{"formula": "HfF₄ adsorbate on the clean (110) surface of tungsten", "case": "molecular adsorption, coverage 0.88 nm⁻²", "xc": "r2SCAN+rVV10", "shortest bond from adsorbate Hf to surface W [Å]": 2.77, "shortest bond from adsorbate F to surface W [Å]": 2.14, "largest change in Hf–F bond distance upon adsorption [Å]": 0.170}